- Ru substituting for Al at the Σ3 (111)[1-10] symmetric tilt grain boundary in RuAl with the CsCl structure, one antisite atom per 0.62 nm²: RPBE (remark: not checked against measurements) segregation energy at the most stable site, relative to a substitutional site in bulk RuAl (negative = favorable segregation) -0.52 eV